DFT results

optB88-vdW run on TaWS2Te2 (Cm), +1% uniaxial strain along [010] finished: density of states within about 0.2 eV of the Fermi energy = 0.620 states/eV per atom